Computed values

PBE+D3 run on Zn₄S₃Se(11-20) (space group P3m1), 7.6 Å film finished: electron affinity χ = 3.3 eV